Calculated properties

| Crystal | Symmetry | System | Functional | Remark | Result |
|---|---|---|---|---|---|
| 2H-MoS2 | P6_3/mmc | complex of H in an interstitial position and S-site C (H_i–C_S), 2H polytype, at the measured lattice, charge -1, atom: C with 1 H at 1.09 Å and 3 Mo at 2.11 Å, part of the defect | HSE06 ΔSCF on r²SCAN geometries | such values missed their lab check | C 1s core-level binding energy shift relative to substitutional C on the S site in charge state -2 0.99 eV |
| bare Mo(110) versus amorphous Si3N4 with 4.3 NH2 and 4.3 NH per nm² | - | initial uptake of MoCl5 after the inhibitor butyl(dimethylamino)dimethylsilane (100 Pa; a full layer wherever it stays), precursor supplied at 10 Pa | transition-state theory on rev-vdW-DF2//r²SCAN+rVV10 (no better than guessing on published processes) | this method missed its lab check on sticking probabilities; first steps on ideal surfaces, not a film's selectivity; one patch of a glass that a learned potential made; the limits are for a further step that takes 1 s or no time; the slab has a lower form; this approach missed its lab check on selectivity; uptake on Mo(110) is rough; uptake on Si3N4 may be too high | lower limit of the common logarithm of the Mo(110)-to-Si3N4 uptake-rate ratio at 550 °C 0.4; maximum log10 ratio of uptake rates, Mo(110) over Si3N4, at 550 °C (upper bound) 1.4 |
| bcc Mo Σ17(530)/[001] symmetric tilt GB with B solute atoms | - | solute coverage of 1.15 nm⁻² | RPBE | the same calculation in r2SCAN missed its lab check | segregation energy at the most stable site, relative to the most stable site in bulk Mo (negative = bound) -2.95 eV |
| m-ZrO2 | - | O-site Te (TeO), at the O site with 4 Zr neighbors (average distance 2.21 Å), spin moment 1 μB in the +5 charge state and 0 μB in the +4 charge state, with the +4 charge state in a metastable structure | DFT (r2SCAN) | it has rearranged away from the named sites; one charge is never the lowest (negative U); an unsure charge correction; such energies were too low in their lab check | vertical photoluminescence energy for electron capture at charge +5 2.63 eV |
| (101) face of α-cristobalite (SiO2) bearing 4.9 single silanols (≡Si–OH) per square nanometre | - | reaction O-AlMe(OiPr)* + NH2 → O-Al(OiPr)(CH2)* + NH3 (hydrogen abstraction by a radical; following O-H* + AlMe2(OiPr) → O-AlMe(OiPr)* + CH4; the grafted Al is bonded to one O and one OH of the surface), computational cell spanning 1.63 nm^2 | RPBE//r²SCAN+rVV10 | not checked against measurements | ΔE from infinitely separated reactants to infinitely separated products -0.35 eV; ΔE (separated reactants → adsorbed products, before desorption) -0.68 eV; desorption energy E_des of the gaseous product 0.33 eV |
| beta-Si3N4 | - | complex of a N monovacancy and a Si antisite on the N site (VN–SiN), charge +1, spin 1/2, on the N site with 3 Si at a mean 1.73 Å and the N site with 3 Si at a mean 1.74 Å, about C1 symmetry, nucleus: Si with 2 N at 1.79 to 1.82 Å and 1 Si at 2.22 Å, 2.62 Å from the atom with the most spin | r²SCAN on HSE06 geometries | the isotropic part lacks core polarization | A_iso(²⁹Si) 60.8 MHz; anisotropic part b of the silicon-29 hyperfine interaction (where A∥ = a + 2b) -12.0 MHz |
| tricarbonyl(1,3-cyclohexadiene)ruthenium adsorbed on bare β-Mo2N(001) | - | not dissociated, surface concentration 0.69E14 cm-2 | r²SCAN+rVV10 | this method missed its lab check; the surface is metastable, as it has a lower form; at best metastable, as a reacted form is lower in r2SCAN+rVV10 | adsorption energy, negative when adsorption is favourable -3.64 eV |
| Ge | - | Al in an interstitial position (Al_i), defect charge +1, concentration 1e20 cm⁻³, carrier-phonon scattering not included | r²SCAN + T-matrix and Boltzmann transport | this method missed its lab check on dopants that give free carriers | average inverse relaxation time for phonon-defect scattering at 0.5 THz 0.026 ns⁻¹; average inverse relaxation time for phonon-defect scattering at 1 THz 0.46 ns⁻¹; average inverse relaxation time for phonon-defect scattering at 1.5 THz 5.5 ns⁻¹; average inverse relaxation time for phonon-defect scattering at 2 THz 68 ns⁻¹; average inverse relaxation time for phonon-defect scattering at 3 THz 42 ns⁻¹; average inverse relaxation time for phonon-defect scattering at 4 THz 170 ns⁻¹ |